Computed values

## Pt$_{2}$BiSb (P$\bar{6}$m2)
hybrid DFT (HSE06) results
density of states within about 0.4 eV of the Fermi level: 0.429 states/eV per atom

## Sr$_{2}$Pd$_{5}$Au$_{5}$ (Pmmm)
WC results
density of states within about 0.4 eV of the Fermi level: 0.468 states/eV per atom

## IrCo6Ni5 (Immm)
DFT (PBEsol) results
density of states within about 0.4 eV of the Fermi level: 1.237 states/eV per atom
spin polarisation near the Fermi level: -49.07 %
largest spin moment on one atom: 1.698 μB

## NbRhAs2 (Pnma), Ni substituting for Rh, 1 in 8
hybrid DFT (HSE06) results
density of states within about 0.4 eV of the Fermi level: 0.322 states/eV per atom

## Nb$_{10}$PtAu (P$\bar{1}$)
r2SCAN+SOC results
density of states within about 0.4 eV of the Fermi level: 0.835 states/eV per atom

## CoRh$_{2}$S$_{4}$ (Fd$\bar{3}$m)
HSE03 results
density of states within about 0.4 eV of the Fermi level: 0.535 states/eV per atom

## Fe3Co3Ni4 (P3m1)
WC results
density of states within about 0.4 eV of the Fermi level: 1.152 states/eV per atom
spin polarisation near the Fermi level: -35.50 %
largest spin moment on one atom: 2.331 μB

## Ti4CuAl (P4/mmm), neutral Al-on-Cu antisite, 24-atom cell
DFT (LDA) results
density of states within about 0.4 eV of the Fermi level: 0.974 states/eV per atom

## Ti3V3Pb2O (P1)
DFT (LDA) results
density of states within about 0.4 eV of the Fermi level: 0.796 states/eV per atom

## Au5Ag2Al (Pbam)
DFT (PBEsol) results
density of states within about 0.4 eV of the Fermi level: 0.256 states/eV per atom

## IrPt$_{4}$Pd$_{3}$ (C2/m)
rev-vdW-DF2 results
density of states within about 0.4 eV of the Fermi level: 1.484 states/eV per atom

## Ta$_{2}$WN$_{3}$ (P31m), Mo$_{Ta}$, 1 in 12
TASK results
remark: doubtful: the cells may differ in a second way, such as a distortion that only some of them made, so their differences needn't come from the stated change
density of states within about 0.4 eV of the Fermi level: 0.374 states/eV per atom